Simulation summary

Fe2Co4ZnSi [P4/mmm] (1 + 1 superlattice) was studied in DFT-PBEsol, where its net moment equals 1.24 μB per atom.